- a free-standing (100) film of 8 cation layers cut from tetragonal (P42/nmc) Hf0.5Zr0.5O2, indexed on a 3.6 × 3.6 × 5.2 Å cell, Hf and Zr in alternate planes, with 1 H2O taken up on each face per 37 Å² cell: r2SCAN+rVV10 (remark: not checked against measurements; it may have no barrier to the lower form; only metastable) E_form from bulk monoclinic P21/c and free molecular H2O at 0 K 355.6 meV per cation, ΔE above the lowest-energy configuration found for the same film 15 meV per cation
- free-standing (-111) slab of monoclinic (P21/c) ZrO2 with 5 cation layers, with 4 H2O taken up on each face per 44 Å² cell: one-shot HSE06 on r2SCAN+rVV10 orbitals and geometries (remark: not checked against measurements) E_form from bulk monoclinic P21/c and free molecular H2O at 0 K -82.4 meV per cation
- free-standing (-101) slab of monoclinic (P21/c) HfO2 with 8 cation layers, with 5 H2O taken up on each face per 35 Å² cell: one-shot HSE06 on r2SCAN+rVV10 orbitals and geometries (remark: not checked against measurements) E_form from bulk monoclinic P21/c and free molecular H2O at 0 K -162.3 meV per cation